First-principles data

r2SCAN+rVV10 gives AgAl5O8 (silver aluminum oxide) in F-43m, No. 216 a bulk modulus of 204 GPa. DFT-HSE06 predicts that pseudobrookite-type Ti2FeO5 has a largest local moment of 3.41 Bohr magnetons, a saturation magnetisation μ_0M_s of 0.00 T and an energy of the lowest non-ferromagnetic order relative to the ferromagnetic state of -15 meV per magnetic atom. DFT-r2SCAN predicts that the (111) surface of GdNiSi2 in Cmcm has a surface energy per unit area of 1.56 J/m2. DFT-r2SCAN gives a B interstitial defect in β-Rh2As a binding energy of an extra boron atom to the host lattice of -0.42 eV, a relaxation volume Ω_rel of an interstitial boron atom of 15.9 Å³ and a total magnetic moment of the cell with one extra B atom relative to the pristine cell of 0.00 Bohr magnetons. DFT-r2SCAN predicts that Pd9ZnSb2 in P4/mmm has a total magnetic moment per atom of 0.00 Bohr magnetons per atom. DFT-r2SCAN gives HoNi5Ga7 intermetallic in Imm2, No. 44 a ΔEf of -0.47 eV per atom. BEEF-vdW against the same mixture relaxed again predicts that MnRhBi3 intermetallic in Cmmm, No. 65 (compare: mixture) has a BEEF-vdW energy relative to the mixture of competing phases of 24 meV/atom. DFT-r2SCAN predicts that PrRhAl intermetallic in Pnma, No. 62 has a ρ_calc of 7.26 g cm⁻³, an energy relative to the most stable decomposition products of -24 meV/atom and a DOS(EF) of 0.62 per eV per atom.